1. amorphous InGaZnO4 (cooled at 270 K/ps), In atom (with a share of the trapped electrons; neighbours O at 2.06, 2.42 and 2.43 Å; nearest metal Zn at 3.14 Å; 2.84 Å from the defect) at interstitial H (charge -1; as a hydroxyl; nearest metals In at 2.6 Å, In at 2.7 Å, Ga at 2.8 Å, In at 2.8 Å and In at 3.0 Å): r2SCAN (remark: such values missed their lab check, which had only other elements; a learned potential made the glass; metals trap two of the electrons, and in HSE06 such forms are almost never as stable as charge +1; includes a lasting rearrangement of the glass) ¹¹⁵In C_Q -540 MHz, electric field gradient asymmetry parameter 0.16